Relaxed structures from a DFT study of Al on Ge's site next to Ga on Ge's site in GeO2 (P42/mnm)

They can include metastable forms and reference structures, such as a clean host or a free molecule. Learned potentials proposed many of the starting structures, and made any amorphous part.

A periodic cell (AlGaGe46O96, net moment 2 μB), relaxed in HSE06:
144
Lattice="0 8.8155 8.5845 8.8155 0 -8.5845 0 8.8155 -8.5845" pbc="T T T"
O 7.43 7.431 -14.313
Ge 8.725 8.725 -14.336
O 7.966 9.665 -12.893
O 7.469 7.469 -11.451
O 7.473 11.861 -11.454
Ge 8.808 4.402 -11.448
Ge 4.401 8.809 -11.448
O 5.753 10.164 -11.448
Ge 8.813 13.219 -11.444
O 7.97 5.261 -10.015
Ge 6.623 6.623 -10.009
O 5.26 7.971 -10.014
O 3.532 9.669 -10.008
O 7.966 9.672 -10.02
Ge 6.611 11.02 -10.019
O 5.281 12.381 -10.039
O 7.956 14.068 -10.018
O 7.467 3.057 -8.583
Ge 4.414 4.414 -8.581
Ge 8.807 4.41 -8.577
O 5.767 5.767 -8.585
O 3.057 7.467 -8.583
O 7.471 7.471 -8.585
Ge 4.409 8.807 -8.577
O 5.752 10.167 -8.588
O 7.461 11.871 -8.585
Ge 8.814 13.225 -8.583
O 7.43 16.246 -8.577
Ge 6.632 2.186 -7.151
O 5.269 3.555 -7.154
O 3.555 5.269 -7.154
O 7.957 5.277 -7.153
Ge 2.185 6.633 -7.151
Ge 6.614 6.614 -7.151
O 5.277 7.958 -7.153
O 3.546 9.64 -7.153
O 7.958 9.668 -7.151
Ge 6.605 11.02 -7.154
Ga 2.329 11.145 -7.164
O 5.243 12.358 -7.153
O 7.949 14.067 -7.153
Ge 6.582 15.397 -7.174
O 7.979 0.862 -7.144
O 0.862 7.979 -7.144
O 5.756 1.344 -5.721
O 3.059 3.06 -5.73
O 7.462 3.063 -5.718
Ge 4.414 4.415 -5.735
Ge 8.81 4.413 -5.731
O 1.344 5.757 -5.721
O 5.765 5.765 -5.719
O 3.062 7.462 -5.718
O 7.469 7.469 -5.718
Ge 4.413 8.81 -5.731
O 1.331 10.146 -5.666
O 5.751 10.169 -5.72
O 7.46 11.872 -5.723
Ge 4.413 13.229 -5.704
Ge 8.81 13.22 -5.725
O 5.748 14.564 -5.723
O 3.09 11.906 -5.631
Ge 6.604 2.206 -4.297
O 5.27 3.563 -4.303
O 3.562 5.27 -4.303
O 7.971 5.256 -4.292
Ge 2.206 6.604 -4.297
Ge 6.621 6.621 -4.291
O 0.849 7.967 -4.309
O 5.256 7.971 -4.292
O 3.525 9.67 -4.303
O 7.966 9.672 -4.285
Ge 6.613 11.019 -4.288
O 0.854 12.341 -4.303
O 5.281 12.386 -4.27
O 3.57 14.097 -4.27
O 7.954 14.076 -4.292
Ge 6.597 15.413 -4.282
O 5.26 16.77 -4.292
Ge 2.269 11.085 -4.22
O 3.08 3.08 -2.91
Ge 4.429 4.43 -2.877
O 1.348 5.753 -2.864
O 5.767 5.767 -2.87
O 3.045 7.474 -2.869
O 7.466 7.466 -2.86
Ge 0.009 8.825 -2.869
Ge 4.403 8.814 -2.86
O 1.366 10.181 -2.852
O 5.742 10.17 -2.866
O 7.467 11.873 -2.86
O 1.354 14.557 -2.865
O 3.058 16.283 -2.86
O 3.079 11.894 -2.809
Ge 4.428 13.243 -2.838
O 5.766 14.582 -2.845
Ge 2.259 2.26 -1.5
O 3.565 5.281 -1.455
O 0.853 3.533 -1.423
Ge 2.205 6.612 -1.434
Ge 6.613 6.614 -1.431
O 0.856 7.966 -1.435
O 5.252 7.957 -1.434
O 3.55 9.667 -1.427
O 7.96 9.672 -1.427
Ge 2.201 11.017 -1.403
Ge 6.632 10.995 -1.429
O 0.852 12.366 -1.427
O 5.275 12.373 -1.419
O 3.557 14.091 -1.419
Ge 2.179 15.448 -1.429
O 0.856 16.776 -1.427
O 1.326 1.326 -0.068
O 3.093 3.094 -0.099
Ge 4.411 4.412 -0.019
O 5.736 5.737 -0.011
O 1.351 5.752 -0.004
O 3.055 7.462 0
Al 8.732 8.732 -0.005
Ge 0 8.816 0.003
Ge 4.409 8.814 0.001
O 1.348 10.163 0.01
O 5.76 10.158 0.005
O 3.057 11.873 0.009
O 1.342 14.576 0.005
O 0.825 3.546 1.432
O 3.542 5.243 1.431
Ge 2.205 6.605 1.43
O 5.251 7.949 1.432
O 0.852 7.958 1.434
O 3.553 9.666 1.431
Ge 2.207 11.022 1.432
O 0.85 12.368 1.431
O 1.353 5.751 2.865
O 3.056 7.46 2.861
Ge 0 8.815 2.871
Ge 4.404 8.811 2.86
O 1.35 10.166 2.854
Ge 2.203 6.614 4.297
O 0.857 7.967 4.299
O 3.556 9.667 4.288
Ge 2.203 11.019 4.268
O 0.851 12.371 4.288
O 1.37 10.185 5.709
Ge 0.009 8.825 5.753

A periodic cell (AlGaGe46O96, charge -1, net moment 1 μB), relaxed in HSE06:
144
Lattice="0 8.8155 8.5845 8.8155 0 -8.5845 0 8.8155 -8.5845" pbc="T T T"
O 7.464 7.464 -14.314
O 7.963 5.261 -12.876
Ge 6.618 6.618 -12.883
O 5.26 7.963 -12.876
O 7.947 9.659 -12.873
Ge 6.612 11.013 -12.878
Ge 8.811 4.402 -11.446
O 7.466 7.466 -11.443
Ge 4.401 8.812 -11.446
O 5.745 10.168 -11.443
O 7.464 11.869 -11.447
O 7.97 5.261 -10.014
Ge 6.613 6.613 -10.017
O 5.26 7.97 -10.014
O 3.535 9.668 -10.005
O 7.961 9.669 -10.016
Ge 6.612 11.022 -10.017
O 5.272 12.376 -10.03
O 7.957 14.068 -10.018
O 7.457 3.066 -8.587
Ge 4.41 4.411 -8.584
Ge 8.806 4.417 -8.573
O 5.762 5.762 -8.589
O 3.066 7.458 -8.587
O 7.467 7.468 -8.589
Ge 4.417 8.806 -8.573
O 5.761 10.166 -8.588
O 7.464 11.872 -8.583
O 7.429 16.245 -8.582
O 7.971 0.864 -7.162
Ge 6.64 2.179 -7.153
O 5.266 3.552 -7.156
O 3.552 5.267 -7.156
Ge 2.178 6.641 -7.153
Ge 6.613 6.613 -7.152
O 0.863 7.971 -7.162
O 3.574 9.632 -7.164
O 7.961 9.669 -7.152
Ge 6.605 11.022 -7.152
O 7.957 14.067 -7.153
Ge 6.604 15.42 -7.155
O 7.948 5.284 -7.15
O 5.283 7.949 -7.15
Ga 2.257 11.072 -7.109
O 5.252 12.361 -7.15
O 5.751 1.35 -5.722
O 3.057 3.058 -5.73
O 7.457 3.062 -5.717
Ge 4.414 4.414 -5.734
Ge 8.811 4.403 -5.727
O 1.35 5.751 -5.722
O 5.762 5.763 -5.718
O 3.062 7.457 -5.717
O 7.471 7.471 -5.718
Ge 0.029 8.845 -5.748
Ge 4.403 8.811 -5.727
Ge 8.814 8.815 -5.713
O 1.346 10.161 -5.67
O 5.761 10.165 -5.719
O 7.467 11.872 -5.723
Ge 4.402 13.218 -5.705
O 5.755 14.571 -5.722
O 3.093 11.909 -5.637
O 5.267 3.559 -4.3
O 3.559 5.268 -4.3
O 7.96 5.266 -4.293
Ge 2.197 6.613 -4.293
Ge 6.621 6.621 -4.289
O 0.843 7.948 -4.288
O 5.266 7.96 -4.292
O 3.561 9.662 -4.286
O 7.97 9.674 -4.284
Ge 2.202 11.018 -4.289
Ge 6.613 11.02 -4.288
O 0.846 12.377 -4.286
O 5.287 12.386 -4.274
O 3.57 14.103 -4.274
Ge 2.204 15.429 -4.288
O 3.078 3.078 -2.901
Ge 4.426 4.427 -2.874
O 1.352 5.746 -2.858
O 5.762 5.763 -2.864
O 3.053 7.465 -2.863
O 7.464 7.464 -2.854
Ge 0.001 8.817 -2.869
Ge 4.409 8.816 -2.864
O 1.35 10.166 -2.851
O 5.755 10.168 -2.863
O 7.471 11.875 -2.861
Ge 0 13.225 -2.864
O 1.352 14.571 -2.863
O 5.765 14.581 -2.858
O 3.06 16.286 -2.861
O 3.057 11.872 -2.85
Ge 4.409 13.225 -2.849
Ge 2.262 2.262 -1.478
O 0.852 3.536 -1.42
O 3.56 5.273 -1.446
Ge 2.206 6.613 -1.432
Ge 6.605 6.606 -1.421
O 0.853 7.961 -1.431
O 5.253 7.957 -1.433
O 3.552 9.666 -1.43
O 7.958 9.672 -1.427
Ge 2.205 11.02 -1.431
Ge 6.633 10.996 -1.43
O 0.851 12.368 -1.43
O 5.266 12.367 -1.427
O 3.551 14.082 -1.427
Ge 2.181 15.449 -1.43
O 0.856 16.775 -1.427
O 1.312 1.312 -0.074
O 3.075 3.076 -0.059
Ge 4.399 4.399 -0.007
O 5.737 5.737 0.002
O 1.35 5.762 -0.004
O 3.056 7.465 0.001
Al 8.727 8.728 -0.001
Ge -0.001 8.815 0.001
Ge 4.409 8.817 -0.001
O 1.349 10.165 0
O 5.755 10.162 0.001
O 3.056 11.872 0
Ge 0.001 13.225 -0.001
O 1.346 14.571 0.001
O 0.816 3.574 1.42
O 3.545 5.252 1.435
Ge 2.206 6.606 1.433
O 0.853 7.962 1.433
O 5.251 7.958 1.432
O 3.55 9.669 1.43
Ge 2.205 11.021 1.425
O 0.853 12.366 1.43
O 1.349 5.761 2.865
O 3.056 7.467 2.862
Ge 4.409 8.816 2.86
O 1.35 10.166 2.854
Ge 0 13.225 2.86
O 0.858 7.97 4.301
O 3.553 9.67 4.289
Ge 2.202 11.018 4.273
O 0.854 12.369 4.289
O 1.371 10.187 5.716
Ge 0.009 8.825 5.756

A periodic cell (AlGaGe46O96, charge -2), relaxed in HSE06:
144
Lattice="0 8.8155 8.5845 8.8155 0 -8.5845 0 8.8155 -8.5845" pbc="T T T"
O 7.462 7.463 -14.31
O 7.962 5.261 -12.876
O 5.26 7.963 -12.876
O 7.943 9.657 -12.871
Ge 6.613 11.014 -12.878
Ge 8.813 4.408 -11.441
O 7.463 7.464 -11.448
Ge 4.407 8.814 -11.441
O 5.758 10.166 -11.445
O 7.469 11.87 -11.448
O 7.957 5.271 -10.013
Ge 6.611 6.613 -10.018
O 5.27 7.958 -10.013
O 3.573 9.66 -10.02
O 7.964 9.671 -10.017
Ge 6.611 11.024 -10.016
O 5.283 12.38 -10.03
O 7.963 14.068 -10.019
O 7.451 3.065 -8.588
Ge 4.409 4.41 -8.584
Ge 8.807 4.405 -8.577
O 5.758 5.759 -8.589
O 3.064 7.452 -8.588
O 7.469 7.47 -8.589
Ge 4.404 8.809 -8.577
Ge 8.813 8.815 -8.584
O 5.771 10.163 -8.588
O 7.471 11.873 -8.584
Ge 6.646 2.172 -7.152
O 5.262 3.55 -7.154
O 3.548 5.264 -7.154
O 7.939 5.289 -7.154
Ge 2.171 6.647 -7.152
Ge 6.611 6.613 -7.152
O 5.288 7.94 -7.153
O 3.601 9.628 -7.152
O 7.964 9.671 -7.151
Ga 2.188 11.005 -7.172
Ge 6.605 11.024 -7.153
O 5.263 12.367 -7.151
O 7.964 14.067 -7.152
Ge 6.618 15.435 -7.168
O 7.957 0.86 -7.147
O 0.859 7.958 -7.147
Ge 0.02 8.836 -5.751
O 5.745 1.354 -5.719
O 3.055 3.056 -5.721
O 7.449 3.068 -5.714
Ge 4.409 4.41 -5.731
Ge 8.809 4.411 -5.731
O 1.352 5.746 -5.719
O 5.756 5.758 -5.715
O 3.067 7.451 -5.714
O 7.467 7.468 -5.715
Ge 4.409 8.811 -5.731
Ge 8.813 8.815 -5.712
O 1.333 10.149 -5.665
O 5.77 10.164 -5.719
O 3.076 11.892 -5.674
O 7.47 11.873 -5.723
Ge 4.386 13.203 -5.715
O 5.755 14.571 -5.73
O 3.555 0.853 -4.292
Ge 2.204 2.205 -4.281
O 0.852 3.556 -4.292
O 5.259 3.553 -4.293
O 3.552 5.26 -4.293
O 7.959 5.265 -4.294
Ge 2.197 6.614 -4.293
Ge 6.611 6.612 -4.284
O 0.841 7.944 -4.287
O 5.264 7.96 -4.294
O 3.562 9.661 -4.291
O 7.963 9.671 -4.288
Ge 2.205 11.021 -4.312
Ge 6.614 11.021 -4.29
O 0.845 12.378 -4.291
O 5.279 12.382 -4.281
O 3.565 14.095 -4.281
Ge 6.61 15.427 -4.305
O 3.056 3.058 -2.861
Ge 4.405 4.406 -2.864
O 1.349 5.759 -2.861
O 5.758 5.76 -2.857
O 3.053 7.47 -2.864
O 7.459 7.46 -2.861
Ge 0.001 8.817 -2.872
Ge 4.407 8.819 -2.867
O 1.351 10.167 -2.858
O 5.746 10.173 -2.868
O 3.055 11.872 -2.858
O 7.462 11.881 -2.866
Ge 0.002 13.224 -2.867
Ge 4.406 13.223 -2.852
O 1.356 14.563 -2.868
O 5.76 14.577 -2.863
O 3.064 16.279 -2.866
Ge 2.194 2.195 -1.401
O 0.844 3.574 -1.436
O 3.563 5.284 -1.445
Ge 2.207 6.613 -1.432
Ge 6.619 6.62 -1.412
O 0.854 7.965 -1.433
O 5.251 7.964 -1.435
O 3.549 9.669 -1.431
O 7.938 9.663 -1.447
Ge 2.203 11.019 -1.436
Ge 6.639 10.988 -1.433
O 0.853 12.366 -1.431
O 5.263 12.365 -1.429
O 3.548 14.079 -1.429
Ge 2.171 15.455 -1.433
O 0.846 16.755 -1.447
O 1.34 1.341 -0.065
O 3.089 3.091 -0.057
Al 0.02 0.022 -0.008
Ge 4.389 4.39 -0.008
O 5.742 5.743 0
O 1.347 5.772 -0.004
O 3.056 7.472 0.001
O 7.452 7.453 0.001
Ge 4.412 8.821 -0.001
O 1.348 10.165 0.001
O 5.748 10.167 0.001
O 3.053 11.87 0.001
Ge 0.004 13.228 -0.001
O 1.35 14.565 0.001
O 0.811 3.602 1.432
O 3.55 5.264 1.434
Ge 2.207 6.606 1.431
O 0.854 7.965 1.434
O 5.251 7.965 1.432
O 3.548 9.671 1.431
Ge 2.203 11.02 1.433
O 0.854 12.364 1.431
O 1.347 5.771 2.866
O 3.057 7.471 2.861
Ge 4.407 8.818 2.862
O 1.35 10.167 2.864
Ge 0.002 13.224 2.862
Ge 2.205 6.615 4.295
O 0.854 7.965 4.297
O 1.355 10.172 5.716
Ge 0.002 8.819 5.756

A periodic cell (AlGaGe46O96, net moment 2 μB), relaxed in DD-r2SCAN (24.9% exact exchange):
144
Lattice="0 8.7384 8.5328 8.7384 0 -8.5328 0 8.7384 -8.5328" pbc="T T T"
Ge 8.643 8.643 -14.251
O 7.363 7.363 -14.227
O 7.892 9.58 -12.817
Ge 8.73 4.362 -11.378
O 7.404 7.405 -11.382
Ge 4.361 8.73 -11.378
O 5.697 10.07 -11.379
O 7.409 11.758 -11.385
Ge 8.734 13.101 -11.376
O 7.896 5.216 -9.954
O 5.215 7.897 -9.954
O 7.892 9.588 -9.96
Ge 6.552 10.922 -9.959
O 5.236 12.269 -9.98
O 7.882 13.945 -9.958
Ge 6.563 6.564 -9.948
O 3.496 9.585 -9.947
O 7.403 3.031 -8.531
Ge 4.374 4.374 -8.529
Ge 8.729 4.369 -8.525
O 5.712 5.712 -8.533
O 3.03 7.403 -8.531
O 7.406 7.407 -8.533
Ge 4.368 8.729 -8.525
Ge 8.736 8.737 -8.53
O 5.696 10.074 -8.537
O 7.397 11.768 -8.533
Ge 8.735 13.107 -8.532
O 7.362 16.101 -8.526
O 7.903 0.855 -7.099
Ge 6.571 2.165 -7.109
O 5.224 3.52 -7.111
O 3.519 5.224 -7.111
O 7.884 5.231 -7.11
Ge 2.165 6.571 -7.109
Ge 6.554 6.554 -7.108
O 0.854 7.903 -7.099
O 5.23 7.885 -7.11
O 3.508 9.558 -7.11
O 7.884 9.584 -7.108
Ge 6.546 10.922 -7.111
Ga 2.318 11.057 -7.121
O 5.197 12.246 -7.11
O 7.874 13.944 -7.109
Ge 6.521 15.26 -7.131
O 5.7 1.328 -5.687
O 3.033 3.034 -5.695
O 7.399 3.036 -5.684
Ge 4.374 4.374 -5.7
Ge 8.731 4.372 -5.696
O 1.328 5.701 -5.687
O 5.71 5.71 -5.685
O 3.035 7.399 -5.684
O 7.404 7.404 -5.684
Ge 4.372 8.732 -5.696
Ge 8.736 8.737 -5.679
O 5.695 10.076 -5.685
O 7.395 11.769 -5.689
Ge 4.375 13.114 -5.669
Ge 8.731 13.102 -5.69
O 5.693 14.432 -5.688
O 1.316 10.055 -5.634
O 3.066 11.805 -5.594
Ge 6.545 2.184 -4.271
O 5.225 3.527 -4.277
O 3.527 5.226 -4.277
O 7.897 5.211 -4.267
Ge 2.183 6.546 -4.271
Ge 6.562 6.562 -4.266
O 0.841 7.893 -4.284
O 5.21 7.897 -4.267
O 3.488 9.586 -4.277
O 7.892 9.588 -4.259
Ge 6.554 10.92 -4.261
O 0.847 12.227 -4.277
O 7.88 13.953 -4.266
Ge 6.537 15.276 -4.255
O 5.214 16.619 -4.266
Ge 2.252 10.991 -4.19
O 5.236 12.274 -4.244
O 3.535 13.975 -4.244
O 3.054 3.055 -2.895
Ge 4.389 4.39 -2.861
O 5.712 5.713 -2.854
O 3.019 7.409 -2.852
Ge 0.007 8.746 -2.852
O 1.331 5.698 -2.847
O 7.401 7.402 -2.844
Ge 4.362 8.735 -2.843
O 1.349 10.088 -2.835
O 5.685 10.077 -2.848
O 3.054 11.793 -2.789
O 7.402 11.771 -2.843
Ge 4.388 13.127 -2.82
O 1.339 14.424 -2.848
O 5.712 14.451 -2.827
O 3.032 16.141 -2.843
Ge 2.24 2.241 -1.495
O 0.846 3.496 -1.414
O 3.53 5.237 -1.447
Ge 2.183 6.552 -1.426
Ge 6.554 6.554 -1.424
O 0.849 7.892 -1.427
O 5.206 7.883 -1.426
O 3.514 9.584 -1.418
O 7.885 9.589 -1.42
Ge 2.18 10.919 -1.393
Ge 6.57 10.897 -1.421
O 0.845 12.253 -1.418
O 5.23 12.261 -1.41
O 3.522 13.969 -1.41
Ge 2.159 15.309 -1.421
O 0.85 16.624 -1.42
O 1.313 1.313 -0.062
O 3.069 3.07 -0.103
Ge 4.373 4.373 -0.02
O 1.335 5.697 -0.004
O 5.682 5.682 -0.012
O 3.029 7.397 0
Ge 4.368 8.735 0.001
Al 8.651 8.652 -0.005
O 1.331 10.07 0.01
O 5.703 10.066 0.005
O 3.032 11.77 0.01
O 1.327 14.442 0.005
O 0.819 3.509 1.423
O 3.507 5.198 1.423
Ge 2.183 6.546 1.422
O 0.845 7.884 1.425
O 5.205 7.875 1.423
O 3.516 9.582 1.422
Ge 2.185 10.924 1.424
O 0.843 12.255 1.422
O 1.337 5.695 2.848
O 3.03 7.396 2.844
Ge 4.363 8.732 2.843
O 1.333 10.072 2.837
Ge 2.181 10.92 4.242
Ge 2.181 6.554 4.271
O 0.85 7.893 4.273
O 3.519 9.583 4.263
O 0.844 12.258 4.263
Ge 0.007 8.746 5.72
O 1.353 10.092 5.675

A periodic cell (AlGaGe46O96, charge -1, net moment 1 μB), relaxed in DD-r2SCAN (24.9% exact exchange):
144
Lattice="0 8.7384 8.5328 8.7384 0 -8.5328 0 8.7384 -8.5328" pbc="T T T"
O 7.4 7.401 -14.226
O 7.89 5.217 -12.796
Ge 6.56 6.56 -12.802
O 5.216 7.89 -12.796
O 7.874 9.576 -12.794
Ge 6.553 10.916 -12.799
Ge 8.733 4.362 -11.375
O 7.402 7.402 -11.372
Ge 4.362 8.734 -11.375
O 5.691 10.076 -11.372
O 7.401 11.766 -11.377
O 7.896 5.217 -9.952
Ge 6.554 6.554 -9.955
O 5.216 7.897 -9.952
O 7.888 9.586 -9.954
Ge 6.554 10.924 -9.955
O 5.228 12.264 -9.969
O 7.883 13.947 -9.956
O 3.499 9.585 -9.943
O 7.394 3.041 -8.534
Ge 4.371 4.371 -8.531
Ge 8.729 4.378 -8.519
O 5.707 5.708 -8.535
O 3.04 7.395 -8.534
O 7.404 7.404 -8.536
Ge 4.377 8.729 -8.519
Ge 8.737 8.737 -8.531
O 5.707 10.074 -8.535
O 7.401 11.77 -8.53
O 5.683 14.421 -8.53
O 7.362 16.101 -8.529
O 7.895 0.858 -7.116
Ge 6.579 2.161 -7.108
O 5.222 3.518 -7.111
O 3.517 5.222 -7.111
O 7.876 5.238 -7.105
Ge 2.16 6.58 -7.108
Ge 6.554 6.555 -7.107
O 0.857 7.895 -7.115
O 5.238 7.877 -7.105
O 3.538 9.55 -7.12
O 7.888 9.586 -7.107
Ge 6.547 10.924 -7.107
Ga 2.24 10.979 -7.06
O 5.208 12.25 -7.105
O 7.884 13.945 -7.108
Ge 6.545 15.284 -7.11
O 5.695 1.336 -5.685
O 3.032 3.033 -5.694
O 7.393 3.037 -5.681
Ge 4.374 4.374 -5.697
Ge 8.734 4.363 -5.691
O 1.335 5.696 -5.685
O 5.708 5.709 -5.683
O 3.037 7.394 -5.681
O 7.407 7.408 -5.682
Ge 4.362 8.734 -5.691
Ge 8.736 8.737 -5.677
Ge 0.025 8.764 -5.713
O 5.706 10.073 -5.683
O 7.403 11.77 -5.686
Ge 4.365 13.104 -5.668
Ge 8.737 13.108 -5.688
O 5.702 14.44 -5.685
O 1.33 10.069 -5.633
O 3.069 11.808 -5.598
O 5.223 3.525 -4.272
O 3.525 5.224 -4.272
O 7.887 5.221 -4.265
Ge 2.177 6.554 -4.266
Ge 6.562 6.563 -4.262
O 0.837 7.874 -4.261
O 5.221 7.887 -4.265
O 3.525 9.579 -4.259
O 7.897 9.591 -4.256
Ge 2.181 10.92 -4.261
Ge 6.555 10.922 -4.261
O 0.84 12.264 -4.259
Ge 2.184 15.294 -4.261
O 5.243 12.275 -4.246
O 3.536 13.982 -4.246
O 3.054 3.055 -2.884
Ge 4.388 4.388 -2.855
Ge 0 8.739 -2.851
O 1.337 5.692 -2.839
O 5.709 5.709 -2.846
O 3.028 7.401 -2.844
O 7.4 7.401 -2.836
Ge 4.369 8.738 -2.845
O 1.334 10.073 -2.832
O 5.7 10.076 -2.844
O 3.032 11.771 -2.831
O 7.407 11.774 -2.842
Ge -0.001 13.108 -2.845
Ge 4.37 13.109 -2.831
O 1.337 14.439 -2.844
O 5.711 14.45 -2.839
O 3.035 16.146 -2.842
Ge 2.246 2.247 -1.471
O 0.846 3.5 -1.41
O 3.525 5.228 -1.436
Ge 6.546 6.547 -1.412
Ge 2.185 6.554 -1.422
O 0.847 7.888 -1.421
O 5.208 7.884 -1.423
O 3.517 9.584 -1.419
O 7.884 9.589 -1.419
Ge 2.184 10.923 -1.421
Ge 6.572 10.9 -1.419
O 0.845 12.256 -1.419
O 5.222 12.256 -1.417
O 3.517 13.96 -1.417
Ge 2.161 15.311 -1.419
O 0.851 16.623 -1.419
O 1.3 1.3 -0.07
O 3.051 3.052 -0.058
Ge 4.361 4.361 -0.005
O 1.335 5.708 -0.002
O 3.031 7.401 0.003
Al 8.646 8.647 0.001
Ge 4.369 8.739 0.001
O 1.334 10.073 0.001
O 5.699 10.071 0.003
O 3.031 11.77 0.001
Ge 0 13.108 0.001
O 1.332 14.438 0.003
O 0.811 3.538 1.412
O 3.511 5.209 1.428
Ge 2.185 6.547 1.426
O 0.847 7.888 1.426
O 5.206 7.884 1.425
O 3.515 9.586 1.423
Ge 2.185 10.924 1.417
O 0.847 12.254 1.423
O 1.334 5.707 2.85
O 3.031 7.404 2.846
Ge 4.369 8.738 2.845
O 1.334 10.073 2.838
Ge 2.181 10.92 4.248
O 0.852 7.897 4.277
O 3.518 9.587 4.265
O 0.848 12.257 4.265
Ge 0.008 8.747 5.725
O 1.356 10.095 5.684

A periodic cell (AlGaGe46O96, charge -2), relaxed in DD-r2SCAN (24.9% exact exchange):
144
Lattice="0 8.7384 8.5328 8.7384 0 -8.5328 0 8.7384 -8.5328" pbc="T T T"
O 7.398 7.399 -14.223
O 7.89 5.217 -12.798
O 5.217 7.89 -12.798
O 7.87 9.574 -12.794
Ge 6.555 10.917 -12.8
Ge 8.735 4.369 -11.372
O 7.4 7.401 -11.379
Ge 4.369 8.736 -11.372
O 5.705 10.074 -11.377
O 7.406 11.768 -11.379
O 7.885 5.226 -9.953
Ge 6.553 6.554 -9.957
O 5.226 7.886 -9.953
O 3.538 9.578 -9.961
O 7.891 9.588 -9.957
Ge 6.554 10.926 -9.956
O 5.239 12.268 -9.969
O 7.89 13.947 -9.959
O 7.387 3.041 -8.537
Ge 4.37 4.37 -8.533
Ge 8.732 4.365 -8.525
O 5.704 5.705 -8.537
O 3.04 7.388 -8.537
O 7.406 7.406 -8.537
Ge 4.365 8.732 -8.525
Ge 8.736 8.737 -8.532
O 5.718 10.071 -8.537
O 7.408 11.77 -8.532
O 7.882 0.854 -7.102
Ge 6.584 2.156 -7.109
O 5.218 3.515 -7.111
O 3.515 5.219 -7.111
O 7.868 5.244 -7.11
Ge 2.155 6.585 -7.109
Ge 6.553 6.554 -7.109
O 0.854 7.883 -7.102
O 5.243 7.868 -7.11
O 3.566 9.546 -7.109
O 7.891 9.588 -7.108
Ga 2.168 10.907 -7.129
Ge 6.547 10.926 -7.11
O 5.22 12.256 -7.108
O 7.891 13.946 -7.109
Ge 6.561 15.3 -7.125
O 5.69 1.339 -5.684
O 3.031 3.031 -5.686
O 7.386 3.044 -5.679
Ge 4.37 4.37 -5.695
Ge 8.733 4.37 -5.697
O 1.339 5.691 -5.684
O 5.703 5.704 -5.681
O 3.043 7.387 -5.679
O 7.404 7.404 -5.681
Ge 4.37 8.734 -5.697
Ge 8.737 8.737 -5.677
Ge 0.017 8.756 -5.717
O 5.717 10.072 -5.684
O 7.407 11.771 -5.689
Ge 4.35 13.089 -5.681
O 5.702 14.441 -5.696
O 1.318 10.057 -5.63
O 3.052 11.791 -5.639
O 3.521 0.847 -4.266
Ge 2.184 2.185 -4.255
O 0.847 3.521 -4.266
O 5.215 3.519 -4.267
O 3.518 5.216 -4.267
O 7.887 5.221 -4.268
Ge 2.178 6.555 -4.267
Ge 6.553 6.553 -4.258
O 0.835 7.871 -4.261
O 5.22 7.887 -4.268
O 3.527 9.579 -4.265
O 7.891 9.588 -4.262
Ge 2.185 10.924 -4.287
Ge 6.556 10.924 -4.264
O 0.84 12.266 -4.265
O 5.235 12.27 -4.256
O 3.531 13.974 -4.256
Ge 6.552 15.291 -4.278
Ge 0 8.739 -2.855
O 5.692 10.081 -2.851
O 1.342 14.431 -2.851
O 3.032 3.033 -2.844
Ge 4.367 4.367 -2.846
O 1.335 5.705 -2.844
O 5.705 5.706 -2.84
O 3.029 7.406 -2.846
O 7.396 7.397 -2.845
Ge 4.368 8.741 -2.85
O 1.336 10.075 -2.841
O 3.031 11.77 -2.841
O 7.399 11.78 -2.848
Ge 0.002 13.107 -2.85
Ge 4.367 13.106 -2.837
O 5.707 14.446 -2.846
O 3.041 16.138 -2.848
Ge 2.174 2.175 -1.392
O 0.839 3.539 -1.428
O 3.529 5.24 -1.436
Ge 2.187 6.554 -1.423
Ge 6.561 6.562 -1.405
O 0.849 7.892 -1.424
O 5.208 7.891 -1.426
O 3.515 9.586 -1.422
O 7.864 9.581 -1.441
Ge 2.183 10.922 -1.428
Ge 6.578 10.894 -1.424
O 0.847 12.254 -1.422
O 5.219 12.253 -1.421
O 3.514 13.957 -1.421
Ge 2.155 15.316 -1.424
O 0.842 16.603 -1.441
O 1.325 1.326 -0.065
O 3.065 3.065 -0.058
Al 0.018 0.018 -0.007
Ge 4.353 4.353 -0.007
O 1.332 5.718 -0.004
O 5.689 5.69 0
O 3.031 7.409 0.001
O 7.389 7.389 0.001
Ge 4.373 8.742 -0.001
O 1.334 10.073 0.001
O 5.693 10.076 0.001
O 3.029 11.768 0
Ge 0.003 13.112 -0.001
O 1.337 14.432 0.001
O 0.807 3.567 1.424
O 3.517 5.221 1.425
Ge 2.187 6.547 1.422
O 0.849 7.892 1.425
O 5.207 7.891 1.424
O 3.514 9.588 1.422
Ge 2.183 10.922 1.424
O 0.849 12.252 1.422
O 1.333 5.717 2.849
O 3.032 7.408 2.844
Ge 4.369 8.74 2.845
O 1.336 10.075 2.847
Ge 0.001 13.107 2.845
Ge 2.185 6.556 4.269
O 0.849 7.892 4.271
Ge 0.002 8.741 5.722
O 1.34 10.079 5.681
